DFT results

Task: estimate the LAK on r²SCAN geometries result for an O atom (bonded to 3 In and 1 Zn; 3.90 Å from the defect) at an O vacancy (charge +2; the missing O was bonded to 2 In, 1 Ga and 1 Zn; nearest metals Zn at 1.9 Å, Ga at 2.0 Å, In at 2.3 Å, In at 3.1 Å and In at 3.6 Å) in amorphous InGaZnO4 of low density (5.24 g/cm³) (remark: such values missed their lab check; a learned potential made the glass; includes a lasting rearrangement of the glass).
Answer: oxygen-17 quadrupolar coupling C_Q 2.15 MHz